formula, space group, theory, largest spin moment within a sphere [μB]
YFeGe3, Cmmm, DFT (r2SCAN), 1.66
barium nickel neptunium oxide (BaNiNpO6), No. 5, r2SCAN+U, 0.98
FeNpBr6, P-31m, r2SCAN+U+rVV10, 3.66
K2TaI2Br4, No. 2, r2SCAN+rVV10, 0.60